First-principles data

At the r²SCAN+rVV10 level, the etch step (*Ge)SiF3 + F(g) → *Ge• + SiF4(g) (F• breaking the last Si-Ge back bond, from the Si side; once the site has reacted with 2 F2; Ge in place of three of the site's Si neighbours) on Si(100)-(2×1), with one F on each dimer atom (1.18 nm² cell) shows a change in zero-point energy from the separated reactants to the separated products of 0.05 eV.